Crystal, Symmetry, Case, Theory, Remark, Result
gas-phase dissociative ionization e⁻ + ZnCl2(thf) → ZnCl2⁺ + THF + 2 e⁻, -, thf: tetrahydrofuran, B2GP-PLYP-D3(BJ)//ωB97X-D3(BJ), not checked against measurements, thermochemical threshold energy at 0 K 12.54 eV
the aqueous reaction CH3C(O)OOH + [Si(OH)3(BH3)]⁻ → CH3COOH + [Si(OH)3(OBH3)]⁻, -, "undissociated molecules at 1 mol/L in pure water, no explicit solvent", PBE0-D3(BJ)/SMD//B3LYP-D4, checked against only a few measurements, Gibbs energy of reaction at 25 °C -468.8 kJ/mol
sphalerite-structure AlN:Sc (29.2 at.% of cations), -, "cell and ions relaxed to zero stress, single Al34Sc14N48 SQS cell", DFT (LDA), not checked against measurements, energy relative to the wurtzite phase 103.6 meV per formula unit
reaction Ir(MeCp)(cod)* + O* → Ir(cyclo[CCH2CH2CHCHCH2CH2CH])(MeCp)* + OH* on Ir(211), -, "cod: 1,5-cyclooctadiene", r2SCAN+rVV10//rev-vdW-DF2, the same calculation in rev-vdW-DF2 missed its lab check, activation barrier from the separately adsorbed reactants 1.52 eV
surface step SiF2I(ads) → SiFI(ads) + F(ads) on CsCl-structured RuSi(110) with mixed Ru/Si termination, -, -, harmonic transition-state theory on RPBE//rev-vdW-DF2, -, "log10 of the forward rate constant in s⁻¹ (200 °C) -0.5; log10 of the forward rate constant in s⁻¹ (300 °C) 1.9; log10 of the forward rate constant in s⁻¹ (400 °C) 3.5; log10 of the backward rate constant in s⁻¹ (300 °C, per site at unit coverages) 9.4"
"an As dangling bond (backed by one Al, one Ga and one In) with added OH near the interface of Al2O3 on As-terminated In0.5Ga0.5As(001)", -, "0.8 Å into the In0.5Ga0.5As from interface 2, the lower As-terminated (001) face of In0.5Ga0.5As against Al2O3", DFT-HSE06, "one site in one model; the defect moves or rebonds away from this site; the site was built around H, so may be tight; a lower structure may be missing; the passivant also bonds to other atoms; a nearby site is lower; a lower state of another sort isn't counted; not checked against measurements", binding energy (positive if bound) relative to a free OH radical (Fermi level at the VBM of In0.5Ga0.5As) 2.68 eV
gaseous SnCl3(OiPr), -, name: trichloro(isopropoxo)tin, binary-encounter-Bethe (BEB) theory on Hartree-Fock orbitals with an ωB97M-V threshold, not checked against measurements, "electron-impact ionization rate coefficient (Maxwellian electrons, kT = 2 eV) 2.3e-16 m³/s; electron-impact ionization rate coefficient (Maxwellian electrons, kT = 3 eV) 2.6e-15 m³/s; electron-impact ionization rate coefficient (Maxwellian electrons, kT = 5 eV) 2.1e-14 m³/s; electron-impact ionization rate coefficient (Maxwellian electrons, kT = 10 eV) 1.3e-13 m³/s"
the reaction SiClOCH(CH2N(CH3)2)(CH3)* → SiOCH(CH2N(CH3)2)(CH3)* + Cl* on Si-terminated NiSi2(111), -, -, optB88-vdW//rev-vdW-DF2, the same calculation in rev-vdW-DF2 missed its lab check, activation barrier from the adsorbed reactant 0.24 eV
Rh(211) with adsorbed SiF3, -, -, rev-vdW-DF2, this method missed its lab check, "formation energy (against HF(g), SiH4(g) and H2(g)) -5.03 eV"
amorphous In-Zn oxide (In:Zn = 1:2), -, "In atom (neighbours O at 2.07, 2.14, 2.16, 2.17 and 2.22 Å; nearest metal Zn at 2.86 Å; 2.66 Å from the defect) at interstitial H (charge +1; as a hydroxyl; nearest metals Zn at 2.4 Å, Zn at 2.6 Å, Zn at 2.6 Å, In at 2.7 Å and In at 2.8 Å)", HSE06 on r2SCAN geometries, "such values missed their lab check, which had only other elements; a learned potential made the glass", quadrupole coupling C_Q of ¹¹⁵In 169 MHz; field-gradient asymmetry η 0.73
bare α-Al2O3(0001), -, "recoil ejection of Al from the surface, momentum imparted along the outward normal to Al lying 1.01 Å below the uppermost atom and held to the surface by 6 Al-O bonds, 1.37 nm² surface cell at 0 K", r2SCAN molecular dynamics, not checked against measurements, outward kinetic energy left to the Al once it has escaped (estimated after a recoil of 25.2 eV) 1.02 eV; outward kinetic energy left to the Al once it has escaped (estimated after a recoil of 29.86 eV) 8.08 eV
a-InGaZnO (In:Ga:Zn = 3:1:2), -, "O atom (bonded to 2 In, 1 Ga and 1 Zn at 1.90 to 2.22 Å), defect-free, melt-quenched sample 1", LAK on r2SCAN geometries, such values missed their lab check; a learned potential made the glass, quadrupole coupling C_Q of ¹⁷O 1.79 MHz
low-density a-InGaZnO4 (ρ = 5.24 g/cm³), -, "Zn atom (bonded to 5 O; to 4 O without the defect; 2.46 Å from the defect) at interstitial H (charge -1; as a hydroxyl; nearest metals Ga at 2.4 Å, Zn at 2.5 Å, Zn at 2.5 Å, In at 2.6 Å and In at 3.1 Å)", LAK on r2SCAN geometries, "such values missed their lab check; a learned potential made the glass; metals trap two of the electrons, and in HSE06 such forms are almost never as stable as charge +1; includes a lasting rearrangement of the glass", quadrupole coupling C_Q of ⁶⁷Zn 34.3 MHz
m-HfO2, -, "lead at the hafnium position (PbHf), net magnetization 0 μB (q = 0), 1 μB (q = -1)", DD-r2SCAN, one charge is never the lowest (negative U); such values missed their lab check, vertical emission energy if radiative (electron capture at charge 0) 1.52 eV; vertical photoionization energy (electron release from charge -1) 3.98 eV
Si, Fd-3m, "ordered Pb-for-Si substitution (1 per 16 Si sites), cell formula Si15Pb, SG F-43m, charge 0, shear plane (111), shear direction [11-2], other σ_ij = 0", DFT-r2SCAN, -, strain energy (at 21% shear strain) 118.0 meV/atom; strain energy (at 24.5% shear strain) 151.2 meV/atom; strain energy (at 28% shear strain) 186.3 meV/atom; strain energy (at 31.5% shear strain) 222.6 meV/atom; strain energy (at 35% shear strain) 258.7 meV/atom; strain energy (at 38.5% shear strain) 294.1 meV/atom
shorted MIM capacitor with a wurtzite Al0.67Sc0.33N(0001) dielectric and Al(111) electrodes, -, "8 cation planes thick, ordered alloy with zigzag chains of the rarer cation, fcc Al strained to fit the film, abrupt single-domain model, with 2/3 N added for each outermost cation at its top interface", LDA on r2SCAN+rVV10 geometries, not checked against measurements; an electrode reconstructed, difference between the polarities in the two interfaces' mean electron barrier (polarized up minus down) -0.02 eV; energy difference between the polarities (polarized up minus down) -0.14 J/m²